[DFT-PBEsol] Mg3NiRh2(1 1 0) (Cmmm), non-spin-polarized: workfunction = 3.96 eV
[an optimally tuned hybrid with spin-orbit coupling] Ca2Zr3O8 (C2/m): calculated band gap Eg = 6.30 eV
[DFT-r2SCAN] Li3AuTl2 (P4/mmm): mass per unit volume = 9.39 g/cm3, decomposition energy (negative if stable) = -3 meV/atom, crystal binding energy relative to isolated atoms = 2.40 eV/atom, total DOS at the Fermi energy = 0.29 per eV per atom
[r2SCAN+rVV10] Pd7InGa2(1 1 6) (I4/mmm): surface energy per unit area = 1.63 J m-2
[Boltzmann equation in r2SCAN, with Ti's mass set to 178.5] TiSiO4 (Cmmm), temperature: 300, mass of: Ti, mass: 178.5: coherence fraction κC/(κP + κC) at 300 K from r2SCAN BTE calculations with one element's mass modified = 1.40 %, four-phonon contribution to the total scattering rate of heat-carrying phonons at 300 K with one element's mass modified (BTE, r2SCAN) = 9.5 %, κ-weighted median phonon MFP at 300 K with mass substitution on one element (Boltzmann transport, r2SCAN meta-GGA) = 36.2 nm, a-axis lattice thermal conductivity κ_lat at 300 K with mass substitution on one element (r2SCAN, phonon BTE) = 19.32 W/(m K), κL along b at 300 K (r2SCAN, phonon BTE, modified mass for one element) = 20.80 W/(m K), lattice thermal conductivity along the c axis at 300 K (BTE, r2SCAN, one element's mass modified) = 34.86 W/(m K)
[DFT-r2SCAN] monoclinic GaAlO3, temperature: 300: κL along c at 300 K (r2SCAN-BTE) = 23.05 W/(m K)
[DFT-HSE06] monoclinic perovskite BiScO3: calculated lowest direct bandgap = 3.99 eV
[r2SCAN+rVV10] GeAs2S6 (R3): ΔEf = -0.03 eV/atom
[Boltzmann equation in r2SCAN, with Sb's mass set to 31] wurtzite-derived Mg2SbN3, temperature: 300, mass of: Sb, mass: 31.0: coherence fraction κC/(κP + κC) at 300 K from r2SCAN BTE calculations with one element's mass modified = 0.62 %, four-phonon contribution to the total scattering rate of heat-carrying phonons at 300 K with one element's mass modified (BTE, r2SCAN) = 3.0 %, κ-weighted median phonon MFP at 300 K with mass substitution on one element (Boltzmann transport, r2SCAN meta-GGA) = 151.8 nm, a-axis lattice thermal conductivity κ_lat at 300 K with mass substitution on one element (r2SCAN, phonon BTE) = 56.78 W/(m K), κL along b at 300 K (r2SCAN, phonon BTE, modified mass for one element) = 62.55 W/(m K), lattice thermal conductivity along the c axis at 300 K (BTE, r2SCAN, one element's mass modified) = 72.00 W/(m K)
[DFT-r2SCAN] Ba5GeBr4 (I4/m): mass per unit volume = 4.76 g/cm3, decomposition energy (negative if stable) = 11 meV/atom, crystal binding energy relative to isolated atoms = 3.67 eV/atom, total DOS at the Fermi energy = 0.43 per eV per atom
[DFT-HSE06] ordered Mg0.75Cd0.25O (Pm-3m): calculated band gap Eg = 2.73 eV
[DFT-r2SCAN] Sc3SbS2 (C2/c): cell volume per atom = 20.2 Å³ per atom
[Boltzmann equation in r2SCAN] YTa3O9 (P21/m): fractional contribution of intermode tunnelling to κph at T = 300 K from the phonon Boltzmann equation in r2SCAN = 10.06 %, max-to-min anisotropy ratio of the phonon thermal conductivity at 300 K from r²SCAN BTE calculations = 1.86, minimum principal component of κph(300 K) from the BTE at the r²SCAN level = 4.40 W/(m K), average frequency-normalised phonon broadening at 300 K at the r2SCAN level = 2.2 %, mean κ_lat at T = 300 K obtained by solving the phonon Boltzmann equation with r2SCAN force constants = 5.87 W/(m K)
[r2SCAN+rVV10] ordered Mg0.4Cd0.2Zn0.4Se(0 1 0) (Imm2): ionization energy = 6.40 eV
[phonons at Γ and the response to a field (r2SCAN+U)] tetragonal PbTiO3 (P4mm): DC dielectric constant specified in the AMSET settings = 39.2, effective polar phonon frequency in energy units = 63 meV
[DFT-r2SCAN] Ca2Ni3Si5 (Ibam): ΔEf = -0.60 eV/atom
[DFT-r2SCAN] Cs2NaInCl6 (Fm-3m): r2SCAN electronic dielectric constant = 2.76
[DFT-HSE06] LaGaTeO6 (P312): calculated lowest direct bandgap = 5.29 eV, calculated energy gap including spin-orbit interaction = 5.15 eV
[r2SCAN+rVV10] Bi2OTe2(0 0 1) (P4/nmm): surface energy per unit area = 0.23 J m-2
[r2SCAN with independent particles and HSE06's gap] ordered Cd0.5Zn0.5Se (P-4m2): variation of the optical absorption onset with polarisation = 0.12 eV, high-frequency dielectric constant ε∞ in the independent-particle approximation = 6.16
[DFT-HSE06] SrRuO4 (I41/a): calculated band gap Eg = 2.21 eV
[TASK] alpha-NbO2: calculated direct–fundamental bandgap difference (TASK) = 0.05 eV
[DFT-r2SCAN] CaZn5(20-21) (P6/mmm): workfunction = 3.75 eV
[perturbation theory (r2SCAN)] warwickite-type MgGaO(BO3): ε_inf specified in the AMSET settings = 3.2